Formula; Symmetry; System; Method; Remark; Isotropic ¹⁷⁷Hf hyperfine coupling a [MHz]; Axial ¹⁷⁷Hf hyperfine coupling b (A∥ = a + 2b) [MHz]
monoclinic HfO2; P21/c; Sc on Hf's site next to interstitial Cu, charge -1, spin 1/2, about C1 symmetry, nucleus: Hf with 7 O at 2.08 to 2.26 Å and 1 Cu at 2.68 Å, 2.68 Å from the atom with the most spin; r2SCAN on HSE06 geometries; "hardly checked against measurements for such a metal; this charge is never the stable one; the orbital term is left out, and may be large; the isotropic part lacks core polarization"; -5.80; 3.22